At the r²SCAN level, a Sn–N defect pair (Sn(Hf)–N(i)) in monoclinic HfO2 (No. 14) (charge -3, on the O site with 3 Hf at 2.04 to 2.14 Å) (remark: such values missed their lab check) shows an initial-state O 1s binding-energy shift from the perfect crystal (one atom 1.7 Å from the defect's centre) of -1.43 eV, an initial-state O 1s binding-energy shift from the perfect crystal (one atom 2.3 Å from the defect's centre) of -0.60 eV, an initial-state O 1s binding-energy shift from the perfect crystal (one atom 2.4 Å from the defect's centre) of -0.51 eV, an initial-state O 1s binding-energy shift from the perfect crystal (one atom 2.7 Å from the defect's centre) of -0.48 eV, an initial-state O 1s binding-energy shift from the perfect crystal (one atom 2.9 Å from the defect's centre) of -0.73 eV and an initial-state O 1s binding-energy shift from the perfect crystal (one atom 3.1 Å from the defect's centre) of -0.81 eV. At the r²SCAN level, a Si self-interstitial (Si(i)) in alpha-quartz SiO2 (charge +2) (remark: such values missed their lab check) shows an initial-state O 1s binding-energy shift from the perfect crystal (one atom 3.8 Å from the defect's centre, the higher in value of 2 sorts there) of 3.03 eV and an initial-state O 1s binding-energy shift from the perfect crystal (one atom 4.5 Å from the defect's centre) of 1.74 eV. According to r²SCAN, Hf on In's site next to a vacancy of Zn in InGaZnO4 (P2/m) (Ga and Zn ordered in rows, charge -1, on the In site with 6 O at 2.17 to 2.23 Å) (remark: such values missed their lab check) has an initial-state O 1s binding-energy shift from the perfect crystal (one atom 1.3 Å from the defect's centre) of -1.02 eV, an initial-state O 1s binding-energy shift from the perfect crystal (one atom 1.5 Å from the defect's centre) of -1.01 eV, an initial-state O 1s binding-energy shift from the perfect crystal (one atom 2.7 Å from the defect's centre) of -0.43 eV, an initial-state O 1s binding-energy shift from the perfect crystal (one atom 2.8 Å from the defect's centre) of -0.45 eV, an initial-state O 1s binding-energy shift from the perfect crystal (one atom 3.1 Å from the defect's centre, the 3rd highest in value of 3 sorts there) of -1.23 eV and an initial-state O 1s binding-energy shift from the perfect crystal (one atom 3.1 Å from the defect's centre, the 2nd highest in value of 3 sorts there) of -1.17 eV. At the r²SCAN level, a Ge–N defect pair (Ge(In)–N(O)) in bixbyite In2O3 (charge 0, on the In site with 6 O at 2.18 Å) (remark: such values missed their lab check) shows an initial-state O 1s binding-energy shift from the perfect crystal (mean over 2 atoms 2.2 Å from the defect's centre) of 0.01 eV, an initial-state O 1s binding-energy shift from the perfect crystal (one atom 2.3 Å from the defect's centre) of 0.17 eV, an initial-state O 1s binding-energy shift from the perfect crystal (one atom 2.4 Å from the defect's centre) of 0.17 eV, an initial-state O 1s binding-energy shift from the perfect crystal (one atom 3.0 Å from the defect's centre) of 0.20 eV, an initial-state O 1s binding-energy shift from the perfect crystal (mean over 2 atoms 3.4 Å from the defect's centre) of -0.14 eV and an initial-state O 1s binding-energy shift from the perfect crystal (one atom 3.5 Å from the defect's centre) of -0.08 eV. According to r²SCAN, F on O's site next to interstitial H in beta-Ga2O3 (C2/m) (charge 0, on the O site with 3 Ga at 1.84 to 1.94 Å) (remark: such values missed their lab check) has an initial-state O 1s binding-energy shift from the perfect crystal (one atom 3.5 Å from the defect's centre, the lower in value of 2 sorts there) of -0.21 eV, an initial-state O 1s binding-energy shift from the perfect crystal (one atom 3.5 Å from the defect's centre, the higher in value of 2 sorts there) of 0.09 eV and an initial-state O 1s binding-energy shift from the perfect crystal (one atom 3.6 Å from the defect's centre) of 0.11 eV. According to r²SCAN, a C–Mg defect pair (C(O)–Mg(Hf)) in HfZrO4 (No. 7) (polar orthorhombic phase, Hf and Zr in alternate (001) planes, charge +2, on the O site with 2 Hf at 2.04 to 2.13 Å and 1 Zr at 2.17 Å) (remark: such values missed their lab check) has an initial-state O 1s binding-energy shift from the perfect crystal (one atom 3.2 Å from the defect's centre, the 3rd highest in value of 4 sorts there) of -0.04 eV, an initial-state O 1s binding-energy shift from the perfect crystal (one atom 3.2 Å from the defect's centre, the 2nd highest in value of 4 sorts there) of 0.23 eV, an initial-state O 1s binding-energy shift from the perfect crystal (one atom 3.2 Å from the defect's centre, the highest in value of 4 sorts there) of 0.41 eV, an initial-state O 1s binding-energy shift from the perfect crystal (one atom 3.4 Å from the defect's centre) of 0.41 eV, an initial-state O 1s binding-energy shift from the perfect crystal (one atom 3.5 Å from the defect's centre) of 0.30 eV and an initial-state O 1s binding-energy shift from the perfect crystal (one atom 3.6 Å from the defect's centre) of 0.57 eV. According to r²SCAN, a C–vacancy defect pair (C(Al)–V(O)) in alpha-Al2O3 (No. 167) (charge +3) (remark: such values missed their lab check) has an initial-state O 1s binding-energy shift from the perfect crystal (one atom 1.2 Å from the defect's centre, the lower in value of 2 sorts there) of 3.56 eV, an initial-state O 1s binding-energy shift from the perfect crystal (one atom 1.2 Å from the defect's centre, the higher in value of 2 sorts there) of 3.72 eV, an initial-state O 1s binding-energy shift from the perfect crystal (one atom 1.6 Å from the defect's centre) of 3.49 eV, an initial-state O 1s binding-energy shift from the perfect crystal (one atom 2.5 Å from the defect's centre) of 1.30 eV, an initial-state O 1s binding-energy shift from the perfect crystal (mean over 2 atoms 2.8 Å from the defect's centre) of 1.25 eV and an initial-state O 1s binding-energy shift from the perfect crystal (one atom 3.1 Å from the defect's centre, the lower in value of 2 sorts there) of -0.70 eV. At the r²SCAN level, a vacancy of O in monoclinic ZrO2 (P21/c) (charge +2, on the O site with 3 Zr at 2.05 to 2.16 Å) (remark: such values missed their lab check) shows an initial-state O 1s binding-energy shift from the perfect crystal (one atom 4.3 Å from the defect's centre, the higher in value of 2 sorts there) of 0.70 eV. According to r²SCAN, F on O's site next to Zn on Sn's site in rutile SnO2 (P42/mnm) (charge -1) (remark: such values missed their lab check) has an initial-state O 1s binding-energy shift from the perfect crystal (mean over 2 atoms 3.9 Å from the defect's centre) of -0.13 eV and an initial-state O 1s binding-energy shift from the perfect crystal (one atom 4.0 Å from the defect's centre) of -0.22 eV.